Simulation summary

Calculations on the basal 90° Shockley partial in hexagonal indium nitride (InN) in No. 186 (Burgers vector 1/3⟨1-100⟩, line along ⟨11-20⟩, glide plane (0001), core structure: glide set, with the double-period reconstruction, dipole array with cores 17 Å apart) with HSE06 on r2SCAN geometries (remark: the same calculation in r2SCAN missed its lab check; the cell has little or no gap, so it may not be converged; depends a little on where the elastic correction puts the line; the structures' cores lie at unlike spacings) yield a core energy relative to the lowest-energy core structure in r2SCAN, average of the In and N cores of 0.082 eV/Å.
With dielectric-dependent r2SCAN hybrid on r2SCAN geometries, we obtain for the perfect screw dislocation in cubic SiC in No. 216 (Burgers vector 1/2⟨110⟩, line along ⟨110⟩, core structure: glide set, reconstructed with a double period, dipole array with cores 15 Å apart) (remark: the same calculation in r2SCAN missed its lab check; the lowest core is split in two, so its energy depends on the cell) an excess core energy per unit length over the most stable r2SCAN core structure of 0.059 eV/Å.
With HSE06 on r2SCAN geometries, we obtain for the threading edge (a-type) dislocation in hexagonal aluminum nitride (AlN) in No. 186 (Burgers vector 1/3⟨11-20⟩, line along [0001], glide plane (1-100), core structure: 4 ring, dipole array with cores 18 Å apart) (remark: the same calculation in r2SCAN missed its lab check; depends a little on where the elastic correction puts the line; microscopy shows another core structure; its two lowest structures tie in other cells; the structures' cores lie at unlike spacings) an excess core energy per unit length over the most stable r2SCAN core structure of 0.046 eV/Å.
With DFT-r2SCAN, we obtain for the perfect screw dislocation in cubic gallium antimonide (GaSb) in No. 216 (Burgers vector 1/2⟨110⟩, line along ⟨110⟩, core structure: glide set, reconstructed with a double period, dipole array with cores 21 Å apart) (remark: this method missed its lab check; the lowest core is split in two, so its energy depends on the cell) an excess core energy per unit length over the most stable r2SCAN core structure of 0.042 eV/Å.